Computed values

Crystal, Symmetry, Case, Theory, Density of states within about 0.2 eV of the Fermi energy [states/eV per atom]
Sc3Ag2Ga4, C2/m, "(001) slab, d_slab = 14.5 Å", DFT (r2SCAN), 0.472